compound & space group & system & expt. & functional & result \\
\hline
low quartz (SiO$_{2}$) & - & - & band gap = 9.0 eV (quartz, approximate) & r2SCAN meta-GGA & calculated band gap E$_{g}$ 6.48 eV \\
WMoS$_{3}$Se & #160 & biaxial ε$_{∥}$ = -3%, (0001) plane & - & GFN1-xTB (tight binding) & directionally averaged hole effective mass (harmonic mean) 1.334 m_e \\